Calculated properties

* ordered Ba0.25Sr0.75O (Pm-3m, cubic): r2SCAN meta-GGA formation energy -2.89 eV per atom
* In31RuP32 (Cmm2, orthorhombic): r2SCAN+rVV10 formation energy -0.32 eV per atom
* bcc Ta, no spin: r2SCAN meta-GGA formation energy 0.00 eV per atom
* NaTlBaO3 (C2/c): r2SCAN meta-GGA formation energy -1.74 eV per atom
* Ta2NiO6 (P-1, triclinic): r2SCAN+U formation energy -2.67 eV per atom
* cubic TiCaO3 (Pm-3m, cubic): r2SCAN meta-GGA formation energy -3.40 eV per atom [experimental value: TiCaO3 (α): formation enthalpy -1658.5 kJ/mol, or -3.4379 eV/atom (298 K)]
* Nb3S5 (P1): r2SCAN meta-GGA formation energy -1.31 eV per atom
* Hf32C16N (R-3m, rhombohedral), no spin: r2SCAN meta-GGA formation energy -0.81 eV per atom
* CuBaAs2 (Cmcm, orthorhombic): r2SCAN+rVV10 formation energy -0.77 eV per atom
* tungstenite (WS2) (P6_3/mmc, hexagonal): r2SCAN meta-GGA formation energy -0.91 eV per atom [experimental value: formation enthalpy -259.41 kJ/mol (298 K)]
* Sc7LaAg8Cs16Br48 (Fm-3m, cubic): HSEsol formation energy -1.71 eV per atom
* CoW5B18 (P3m1, trigonal): r2SCAN meta-GGA formation energy -0.18 eV per atom
* W2BiAgO8 (C2/m, monoclinic): r2SCAN+rVV10 formation energy -1.92 eV per atom
* HfW17Se36 (P-6m2): HSE06+D3 formation energy -0.65 eV per atom
* Ga5Ag12Ca2 (R-3m, rhombohedral): r2SCAN meta-GGA formation energy -0.14 eV per atom
* Hf8AsTe7Se32 (C2/m, monoclinic): vdW-DF-cx formation energy -0.65 eV per atom
* GaInZnSe4 (I-4, tetragonal): r2SCAN+rVV10 formation energy -0.75 eV per atom
* MgKAsO4 (Pc, monoclinic): r2SCAN meta-GGA formation energy -2.12 eV per atom
* Ni5ThSi3 (Pnma, orthorhombic): r2SCAN meta-GGA formation energy -0.68 eV per atom
* SnTlS3 (P-1, triclinic): r2SCAN meta-GGA formation energy -0.43 eV per atom
* Sr3Si2As4 (C2/c, monoclinic): r2SCAN+rVV10 formation energy -1.01 eV per atom
* Ti12MgSr7O32 (Cm, monoclinic): HSEsol formation energy -3.29 eV per atom
* Al7Cu5Th (Imm2, orthorhombic): r2SCAN meta-GGA formation energy -0.34 eV per atom
* RhTaP (Pnma, orthorhombic): r2SCAN meta-GGA formation energy -0.85 eV per atom
* brookite TiO2 (Pbca): r2SCANh formation energy -3.36 eV per atom [experimental value: formation enthalpy -941.8 kJ/mol (brookite, 298 K)]
* Ti3Ba2O8 (C2/m, monoclinic): r2SCAN meta-GGA formation energy -3.34 eV per atom
* WSr3O6 (P2_1/c, monoclinic): r2SCANh formation energy -2.97 eV per atom
* Hf6CN2 (P-31m, trigonal), no spin: r2SCAN meta-GGA formation energy -1.16 eV per atom
* LaCuOTe (P4/nmm): HSEsol formation energy -2.11 eV per atom
* kotoite-type Mn3B2O6: HSE06 hybrid DFT formation energy -2.25 eV per atom
* PtGeTe (P2_13, cubic): r2SCAN meta-GGA formation energy -0.48 eV per atom
* PtSe (P4_2/mmc, tetragonal): r2SCAN meta-GGA formation energy -0.38 eV per atom